DFT results

At the optB88-vdW level, Ti$_{2}$Zn$_{3}$Ga (Pmm2, No. 25) (on the lattice of Zr2Zn3Ga) shows a near-Fermi-level density of states (DOS, window half-width ≈ 0.2 eV) of 0.761 states/eV per atom.
At the HSEsol+SOC level, Mo$_{3}$In (Cmmm, No. 65) shows a near-Fermi-level density of states (DOS, window half-width ≈ 0.2 eV) of 0.496 states/eV per atom and an average Fermi velocity of 5.591 10⁵ m/s.
At the WC level, NbNiB (P-62m, No. 189) (remark: doubtful: the average over energy may be far from the value at the Fermi level itself, and can even change the other way) shows a near-Fermi-level density of states (DOS, window half-width ≈ 0.2 eV) of 0.455 states/eV per atom.
At the mBEEF level, Zn$_{2}$RuGa$_{3}$ (R-3m, No. 166) shows a near-Fermi-level density of states (DOS, window half-width ≈ 0.2 eV) of 0.232 states/eV per atom.
At the DFT (r2SCAN) level, MgNiPtZn (F-43m) (on the lattice of MgIrPtZn) (remark: doubtful: the cells may be in different spin or electronic states, so their differences needn't come from the stated change) shows a near-Fermi-level density of states (DOS, window half-width ≈ 0.2 eV) of 0.330 states/eV per atom, an average Fermi velocity of 6.953 10⁵ m/s, a polarization-averaged intraband plasma energy of 6.171 eV and an orientation-averaged ρλ product of 11.84 10⁻¹⁶ Ω m².
According to DFT (PBEsol), LaCd2HgSi (I4mm) has a near-Fermi-level density of states (DOS, window half-width ≈ 0.2 eV) of 0.272 states/eV per atom, a Hill shear modulus of 41.34 GPa, a polycrystalline Young's modulus (Hill) of 105.1 GPa, a C$_{11}$ of 121.6 GPa, a C$_{12}$ of 53.01 GPa and a C$_{13}$ of 54.47 GPa.
According to r2SCAN+SOC, GaAl$_{3}$N$_{3}$As (Cm, No. 8) has a near-Fermi-level density of states (DOS, window half-width ≈ 0.2 eV) of 0.071 states/eV per atom.
At the DFT-LDA level, MoSbBi (I4/mmm, No. 139) (at 2 GPa) (remark: doubtful) shows a near-Fermi-level density of states (DOS, window half-width ≈ 0.2 eV) of 0.550 states/eV per atom.